Calculated properties

* YNiRuSi2 [I-4m2]: r²SCAN ρ 6.50 g cm⁻³, formation energy with respect to competing phases 14 meV per atom, E_coh per atom 5.79 eV atom⁻¹, N(EF) 0.47 per eV per atom
* LiCa2H4 [I4/mmm]: r²SCAN ρ 1.85 g cm⁻³, formation energy with respect to competing phases 105 meV per atom, N(EF) 0.21 per eV per atom
* TlTaOCl4 [C2]: r²SCAN+rVV10 net magnetic moment μ 0.00 μB per atom
* RbLaCdTe3 [#63]: r²SCAN+rVV10 ρ 5.32 g cm⁻³, formation energy with respect to competing phases -5 meV per atom, E_coh per atom 3.66 eV atom⁻¹
* Rb3Au3P2 [#166]: HSE06 calculated smallest direct gap 1.86 eV
* K2CuRhCl6 [#225], NSP calculation: HSEsol calculated Eg 1.58 eV
* NbTc2Ga [Fm-3m]: r²SCAN V/N 15.1 A^3/atom
* LiSn2Cl5 [P1]: HSEsol net magnetic moment μ 0.00 μB per atom
* lead(II) arsenate (Pb3(AsO4)2) [#5]: r²SCAN with spin-orbit coupling VBM spin splitting (r2SCAN) 1 meV, spin splitting at the bottom of the conduction band with the r2SCAN meta-GGA 53 meV, valley splitting at the valence band maximum (r2SCAN) 1 meV
* Ca2Y2BeN4 [C2/m]: r²SCAN ρ 4.05 g cm⁻³, formation energy with respect to competing phases 48 meV per atom, E_coh per atom 5.39 eV atom⁻¹
* Na4NiPdP4 [#12]: r²SCAN ρ 3.13 g cm⁻³, E_coh per atom 3.20 eV atom⁻¹
* RbKSiF6 [#186]: r²SCAN ρ 3.35 g cm⁻³, formation energy with respect to competing phases 0 meV per atom, E_coh per atom 4.70 eV atom⁻¹
* Rb2LiAuI6 [I4/mmm]: r²SCAN+rVV10 net magnetic moment μ 0.00 μB per atom
* Rb(HF)F·H2O [#7]: r²SCAN V/N 12.0 A^3/atom
* Ba2SiTe4 [#11]: PBE formation energy per atom -1.08 eV atom⁻¹
* silver iodate (AgIO3) [#19]: PBEsol net magnetic moment μ 0.00 μB per atom
* CuMn4AsTe3 [#17]: r²SCAN+rVV10 maximum local magnetic moment 4.05 μ_B, Js 0.00 T, energy of the lowest non-ferromagnetic order relative to the ferromagnetic state -371 meV per magnetic atom
* nickel(II) sulfate (NiSO4) [#63]: r²SCAN+U fit to orders magnon bandwidth from energy mapping 14 meV, Curie–Weiss temperature ΘCW from exchange parameters fitted to magnetic orderings -41 K, magnon velocity from energy mapping 5.8 km/s, mean-field Néel temperature T_N from energy mapping 35 K [lab value: Curie-Weiss temperature -82 K (orthorhombic)]
* MgNi3B2 [#180]: r²SCAN Ni d-band mismatch vs. Cu (occupied states) 0.44 eV
* K3LuI6 [#5]: HSE06 calculated Eg 4.77 eV
* FeVO(PO4) [P-1]: r²SCAN+U formation energy per atom -2.33 eV atom⁻¹
* Zn3MnO4 [#156]: r²SCAN+U+rVV10 spin-spiral energy gain over the lowest collinear state 12.4 meV per magnetic atom, turn angle per unit length of the magnetic spiral 759 ° per nm, spin-spiral period 5 angstrom, departure from collinearity between the closest mutually rotated neighbouring moments in the spiral 60 deg
* CaSeO4 [I41/a]: diffusion Monte Carlo on cohesion (with LDA's fixed nodes) DMC atomization energy per atom 4.42 eV atom⁻¹
* Na2NiGe [#63]: r²SCAN maximum local magnetic moment 0.55 μ_B, Js 0.00 T, absolute spin polarisation at the Fermi level 0.0 %, energy of the lowest non-ferromagnetic order relative to the ferromagnetic state -21 meV per magnetic atom